Compound & Case & Method & Remark & Dissociation energy at 0 K [eV] \\
\hline
gas-phase dissociation SnH2Et → SnH2 + C2H5 & - & B2GP-PLYP-D3(BJ)//ωB97X-D3(BJ) & not checked against measurements & 1.52 \\
the gas-phase dissociation IrO2H → Ir(O)H + O & - & CCSD(T)//ωB97X-D3(BJ) & not checked against measurements; some of this molecule's thresholds have a large triples correction & 6.12 \\
gas-phase dissociation Hf(OMe)2 → Hf(OMe) + OCH3 & - & ωB97M-V//ωB97X-D3(BJ) & not checked against measurements & 5.12 \\
gas-phase dissociation InCl(NMe2)2 → InCl(NMe2) + NMe2 & - & PBE0-D3(BJ)//ωB97X-D3(BJ) & not checked against measurements & 1.99 \\
gas-phase dissociation Si(SiMe3)Cl3 → SiCl3 + SiMe3 & - & PBE0-D3(BJ)//ωB97X-D3(BJ) & not checked against measurements & 3.47 \\
gas-phase dissociation Ni(acac)2 → Ni(acac) + acac & acac: acetylacetonato & PBE0-D3(BJ)//ωB97X-D3(BJ) & not checked against measurements; a ground state's spin is unsure & 3.74 \\
gas-phase dissociation AcOEt → CH3CH2OCO + CH3 & parent molecule: ethyl acetate & B2GP-PLYP-D3(BJ)//ωB97X-D3(BJ) & not checked against measurements & 3.89 \\
the gas-phase dissociation SiF2(OtBu) → SiF2 + OtBu & - & B2GP-PLYP-D3(BJ)//ωB97X-D3(BJ) & not checked against measurements & 3.04 \\